Calculated properties

Q: What does SevenNet-0 (machine-learned potential) give for a neutral La vacancy (next to 4 Sb and 2 Se) in La2SbSe [P4/mmm] (32-atom cell, from the pure elements)?
A: The energy of formation is 2.70 eV.

Q: What does PBEsol+DMFT give for the (110) face of orthorhombic VSnS4 [Imma, no. 74] (9.8 Å film)?
A: The maximum dynamically screened moment of a d shell in the paramagnetic state is 1.299 μ_B, the max. instantaneous d moment is 2.051 μ_B and the effective mass enhancement is 2.192.

Q: What does rVV10 give for a neutral Se-on-Sb antisite (site 1 of 4) in Ge2Sb4SeTe7 [Pm] (28-atom cell, from the pure elements)?
A: The energy of formation is 0.91 eV.

Task: estimate the PBEsol result for a neutral V vacancy (site 4 of 5) in V12Ga3Sn [Pmmm] (32-atom cell).
Answer: near-Fermi-level density of states (DOS, window half-width ≈ 0.4 eV) 1.317 states/eV per atom

Task: estimate the PET-OMat-S (machine-learned potential) result for tetragonal SrMg2InGe [I4mm, no. 107].
Answer: elastic stiffness constant C44 30.63 GPa, ν_H 0.223, longitudinal acoustic velocity (polycrystalline average) 4.220 km s⁻¹, transverse acoustic velocity v_T in polycrystalline form 2.519 km s⁻¹ and Debye temperature from elastic constants 279.8 K

Q: What does r2SCAN give for monoclinic Au8Ag2InSn [C2/m, no. 12]?
A: The density ρ is 15.33 g/cm3, the mean nearest-neighbour distance is 2.934 angstrom, the unit cell dimension a is 9.843 angstrom, the cell parameter along the b axis is 8.850 angstrom, the lattice constant c is 5.123 angstrom and the β (conventional cell) is 100.6 degrees.

Task: estimate the HSE06 result for tetragonal MgHgZn2Te4 [I-4, no. 82].
Answer: calculated E_g 1.71 eV

Task: estimate the MS-PBEl result for the (10-11) face of 4H hexagonal elemental silver (6.6 Å film).
Answer: near-Fermi-level density of states (DOS, window half-width ≈ 0.2 eV) 0.323 states/eV per atom